## hexagonal W5N6 (P6_3/mcm, No. 193), interstitial C atom
r2SCAN results
difference in total cell magnetic moment (with minus without one interstitial C atom): 0.00 Bohr magnetons

## hexagonal In3Ca (P6_3/mmc, No. 194)
r²SCAN+rVV10 results
elongation of the Wulff shape: 1.09
Wulff shape flatness: 1
surface energy weighted by Wulff facet area fractions: 0.732 J/m²
formation energy of a 5-nanometer particle: -0.261 eV/atom
Wulff crystal sphericity: 0.96

## rhombohedral AlCo3Lu2 (R-3m, No. 166)
r2SCAN results
density: 9.75 g/cm^3
ΔE vs. competing phases: 15 meV/atom
cohesive energy per atom: 4.71 eV/atom
N(EF): 0.67 per eV per atom

## monoclinic CdMg2Te3(010) surface (Cc, No. 9)
r²SCAN+rVV10 results
semilocal EA: 3.61 eV
semilocal IP: 6.00 eV